## MgRh2Sb (Fm-3m)
r²SCAN results
mean atomic volume: 15.7 Å3/atom

## Na2MnCr2O6 (Cmcm)
r²SCAN+U results
mean atomic volume: 10.9 Å3/atom